At the r2SCAN meta-GGA level, Cl on O's site in amorphous In-Ga-Zn oxide (In:Ga:Zn = 1:3:2) (charge +1, as a chloride ion, with Cl bonded to Zn at 2.39 Å, Ga at 2.40 Å, Zn at 2.42 Å, Zn at 2.67 Å) (remark: a learned potential made the glass) shows a harmonic frequency of the defect's highest localized mode with the host clamped of 284 cm^-1 and a net atomic charge of that Cl from Bader analysis of -0.64 e.
At the r2SCAN meta-GGA level, fluorine substituting for oxygen in amorphous indium gallium oxide with In:Ga = 1:2 (charge -1, as a fluoride ion, with two electrons trapped near it, with F bonded to Ga at 1.80 Å) (remark: a learned potential made the glass; in a larger cell the conduction band may take its electrons) shows a harmonic frequency of the defect's highest localized mode with the host clamped of 522 cm^-1 and a net atomic charge of that F from Bader analysis of -0.79 e.
At the r2SCAN meta-GGA level, the F_O defect in a-In-Ga-Zn-O with a cation ratio of In:Ga:Zn = 1:4:1 (defect charge +1, fluoride anion with Ga–F bonds of 1.89 Å, 2.03 Å and 2.31 Å) (remark: a learned potential made the glass) shows a harmonic frequency of the defect's highest localized mode with the host clamped of 470 cm^-1 and a net atomic charge of that F from Bader analysis of -0.80 e.
At the r2SCAN meta-GGA level, the F_O defect in a-In-Ga-Zn-O with a cation ratio of In:Ga:Zn = 1:2:1 (charge -1, as a fluoride ion, with two electrons trapped near it, with F bonded to Ga at 1.85 Å, In at 2.32 Å) (remark: a learned potential made the glass; in a larger cell the conduction band may take its electrons) shows a harmonic frequency of the defect's highest localized mode with the host clamped of 490 cm^-1 and a net atomic charge of that F from Bader analysis of -0.80 e.